Calculated properties

Within vdW-DF3-opt2, a neutral Hf vacancy defect (site 2 of 2) in monoclinic MgHf4S8 (C2/m) (26-atom cell, chemical potentials of the pure elements) (remark: doubtful: it includes the strain energy of another functional's geometry) is found to have a formation energy E_f of 3.43 eV.